Computed values

ordered Ba0.25Sr0.25Ca0.5TiO3 (space group I4/mmm) was studied in rigid-ion Morse (force field) (remark: doubtful: the cell and its end members may not have kept one structure), where its E_mix (ref. BaCaTi2O6 and SrCaTi2O6, both P4/mmm) equals 2.088 meV atom⁻¹.